DFT results

When the neutral Si_Au defect in BaAuIn2Si (I4mm) (cell size N_atoms = 25) is calculated with DFT (PBEsol), the electronic DOS in a window of about ±0.4 eV centered on the Fermi energy is 0.338 states/eV per atom.
We ran HSE06 hybrid DFT on Zr8Zn7Cu (Fd-3m) (far pair) and found that its electronic DOS in a window of about ±0.4 eV centered on the Fermi energy is 0.460 states/eV per atom.
We ran DFT (PBEsol) on a neutral C vacancy in Zr4AuSnC2 (P-6m2) (32-atom cell) and found that its electronic DOS in a window of about ±0.4 eV centered on the Fermi energy is 0.551 states/eV per atom.
We ran r2SCAN meta-GGA on the neutral V_Ni defect (next to 2 Hf, 9 Ni and 1 P) in HfNi11P (C2/m) (cell size N_atoms = 26) and found that its electronic DOS in a window of about ±0.4 eV centered on the Fermi energy is 1.277 states/eV per atom.
When the neutral V_Cu defect in Ti2MoCu (Fm-3m) (cell size N_atoms = 32) is calculated with HSE06 hybrid DFT, the electronic DOS in a window of about ±0.4 eV centered on the Fermi energy is 0.604 states/eV per atom.
When Mo substituting for Pt in PtIn2 (Fm-3m) (1 in 8) is calculated with r2SCAN meta-GGA (remark: doubtful), the electronic DOS in a window of about ±0.4 eV centered on the Fermi energy is 0.405 states/eV per atom.
When K3Ta2PbO9 (P-3m1) is calculated with r2SCAN meta-GGA, the electronic DOS in a window of about ±0.4 eV centered on the Fermi energy is 0.455 states/eV per atom.
When Sc2AsSe (P6_3/mmc) is calculated with DFT-LDA, the electronic DOS in a window of about ±0.4 eV centered on the Fermi energy is 0.437 states/eV per atom.
We ran rev-vdW-DF2 on CaCuZnAl (R3m) and found that its electronic DOS in a window of about ±0.4 eV centered on the Fermi energy is 0.429 states/eV per atom.
We ran DFT (PBEsol) on ZrNiInSe3 (Cmcm) and found that its electronic DOS in a window of about ±0.4 eV centered on the Fermi energy is 0.507 states/eV per atom.
We ran v2-sregTM on a neutral Zn vacancy (site 3 of 4) in CaMg3Zn8 (Cm) (36-atom cell) and found that its electronic DOS in a window of about ±0.4 eV centered on the Fermi energy is 0.312 states/eV per atom.
We ran DFT (PBEsol) on F substituting for O (6-fold site) in La2CuO4 (Cmce) (1 in 16) and found that its electronic DOS in a window of about ±0.4 eV centered on the Fermi energy is 0.122 states/eV per atom.
When Pt4ZnCd2Al (Fmm2) is calculated with r2SCAN+SOC, the electronic DOS in a window of about ±0.4 eV centered on the Fermi energy is 0.236 states/eV per atom.
When the neutral V_Ta defect in TaW4 (I4/m) (cell size N_atoms = 25) is calculated with r2SCAN meta-GGA, the electronic DOS in a window of about ±0.4 eV centered on the Fermi energy is 0.523 states/eV per atom.
We ran r2SCAN-L on the Hf_Ta defect (site 3 of 4) in ordered Ta0.8Nb0.2N (Cm) (1/12 substitution) and found that its electronic DOS in a window of about ±0.4 eV centered on the Fermi energy is 0.234 states/eV per atom.
We ran optB88-vdW on Au3Ag2In3 (C2/m) and found that its electronic DOS in a window of about ±0.4 eV centered on the Fermi energy is 0.307 states/eV per atom.
We ran HSE06 hybrid DFT on the neutral V_Ge defect (next to 1 Ir and 5 Pt) in IrPt3Ge4 (Pm) (cell size N_atoms = 32) and found that its electronic DOS in a window of about ±0.4 eV centered on the Fermi energy is 0.197 states/eV per atom.
We ran DFT (PBEsol) on P substituting for Pd in kotulskite (PdTe) (P63/mmc) (1 in 16) and found that its electronic DOS in a window of about ±0.4 eV centered on the Fermi energy is 0.518 states/eV per atom.
We ran HSE06 hybrid DFT on HoFe3C2 (P6/mmm) and found that its electronic DOS in a window of about ±0.4 eV centered on the Fermi energy is 0.480 states/eV per atom, its spin polarisation of the electronic states near the Fermi level is -61.20 % and its largest single-site spin moment (m_max) is 3.529 μB.
When the Cd_Zn defect in LaPt2Zn2 (I4/mmm) (1/10 substitution) is calculated with DFT (PBEsol), the electronic DOS in a window of about ±0.4 eV centered on the Fermi energy is 0.445 states/eV per atom.
When Al substituting for Ge (6-fold site) in EuCoGe3 (I4mm) (1 in 15) is calculated with r2SCAN meta-GGA, the electronic DOS in a window of about ±0.4 eV centered on the Fermi energy is 1.231 states/eV per atom, the spin polarisation of the electronic states near the Fermi level is 68.16 %, the net μ_spin per cell is 33.47 μB and the largest single-site spin moment (m_max) is 6.742 μB.
We ran r2SCAN meta-GGA on the Si_Ga defect in Fe2CoGa (P4/mmm) (1/8 substitution) and found that its electronic DOS in a window of about ±0.4 eV centered on the Fermi energy is 0.536 states/eV per atom, its spin polarisation of the electronic states near the Fermi level is -33.17 %, its net μ_spin per cell is 55.24 μB and its largest single-site spin moment (m_max) is 2.800 μB.
We ran DFT (PBEsol) on the Ga_Pt defect (site 2 of 3) in Sr2Pt4NiGe3 (P-4m2) (12.5% Ga-doped) and found that its electronic DOS in a window of about ±0.4 eV centered on the Fermi energy is 0.699 states/eV per atom.
We ran DFT (PBEsol) on Fe substituting for Ir in Mo6IrPt (Pm-3) (1 in 4) and found that its electronic DOS in a window of about ±0.4 eV centered on the Fermi energy is 1.005 states/eV per atom, its spin polarisation of the electronic states near the Fermi level is -2.35 %, its net μ_spin per cell is 3.017 μB and its largest single-site spin moment (m_max) is 2.188 μB.